Simulation summary

PBEsol on rescaled r2SCAN geometries predicts that an isolated 1.18 nm thick (111) slab of Mo in No. 229 (slab of 13 atomic layers, ordered F adlayer (5.8 atoms/nm²) on the top surface) (remark: not checked against measurements) has a surface binding energy per adsorbed F atom with respect to ½ F2 (negative if favourable, not ZPE-corrected) of -4.19 eV.